According to hybrid DFT (HSE06), Zn6Se5Te (P3m1) has a calculated smallest direct gap of 1.372 eV.